DFT results

Q: What does transition-state theory on HSE06-D3(BJ)//r²SCAN+rVV10 give for HfCl4 adsorbed on a full inhibitor layer of 1,3-dimethylimidazol-2-ylidene (bound by IMe + H* → C5H9N2*; 0.7 per nm²) on amorphous SiO₂ surface with an OH density of 4.1 nm⁻² (1.45 nm² slab cell, gas phase at 10 Pa) (remark: not checked against measurements; one patch of a glass that a learned potential made; the slab has a lower form; with estimated vibrations)?
A: The common logarithm of the fraction of sites occupied by the intact molecule at equilibrium at 250 °C, disregarding reactions is 0.0.